Formula, Space group, Case, Functional, Remark, Result
In5AlSb4As2, "Cm, No. 8", -, r2SCAN+D3(BJ)-ATM, -, cell volume per atom 31 A^3/atom
TaGe, "P63/mmc, No. 194", -, DFT (PBE), -, E_form 0.4 eV atom⁻¹
GdCoAgB2, I-4m2, -, r2SCAN meta-GGA, doubtful: it includes the strain energy of another functional's geometry, E_form 0.0 eV atom⁻¹
Li2VO3, "Cc, No. 9", "AFM, alternating (100) planes", DFT (PBE), -, computed E_gap 0.2 eV
PdFeGaAl, "P4mm, No. 99", -, DFT (PBEsol), doubtful, density of states N(E) averaged over approximately E_F ± 0.2 eV 0.278 states/eV per atom
Zr5TiN6, "Pmmm, No. 47", ε_biax = -1% in the (001) plane, PET-OMat-S (machine-learned potential), -, cell volume per atom 12 A^3/atom
HfSnO4, "Cmmm, No. 65", uniaxial strain ∥ [100]: +2.4%, optB88-vdW, -, strain energy 6.844 meV per atom; uniaxial stress σ (positive in tension) 7.097 GPa
CaZrB4C4, "P4/m, No. 83", -, DFT (PBEsol), -, E_form -0.4 eV atom⁻¹
HoNiGe, "Pnma, No. 62", -, DFT (PBE), -, a 6.883 Å; b lattice parameter 4.223 Å; unit-cell parameter c 7.244 Å
WSSe, -, nanosheet, r2SCAN meta-GGA, doubtful, valence band maximum below the vacuum level 6.0 eV
Mo4S6SeTe, Pm, -, PET-MAD-S 1.6+D3(BJ) (machine-learned potential), without LO-TO splitting, highest-frequency Γ mode without LO–TO splitting 434 cm-1
Mg2SnSiO6, R3, +1.5% biaxial strain in the (0001) plane, DFT (PBE), -, computed E_gap 3.1 eV
ZrSn3C4, "P-43m, No. 215", uniaxial strain ∥ [001]: +1.5%, r2SCAN meta-GGA, -, low-frequency dielectric constant 15
Cd3Hg3Zn2Se8, "Cmm2, No. 35", ε_biax = +1.6% in the (001) plane, PET-OMat-S (machine-learned potential), -, cell volume per atom 29 A^3/atom
Ba2TiNbO6, "P4/mmm, No. 123", ε_biax = -2% in the (001) plane, DFT (PBE), -, a 3.995 Å; unit-cell parameter c 8.259 Å; calculated density 6.444 g/cc; average nearest-neighbour interatomic distance 2.173 Å; strain perpendicular to the (001) plane 1.408 %
SrLiSn, "P63/mmc, No. 194", ε_biax = +1.5% in the (0001) plane, DFT (PBEsol), -, cell volume per atom 28 A^3/atom